Simulation summary

- P* on Al/Ru-terminated RuAl(110), most favorable site, 1.3 P atoms nm⁻²: rev-vdW-DF2 P height above the topmost atoms of the clean surface 1.63 angstrom, minimum P–Ru interatomic distance 2.22 angstrom, minimum P–Al interatomic distance 2.70 angstrom, net charge on phosphorus (Bader partitioning) -0.32 e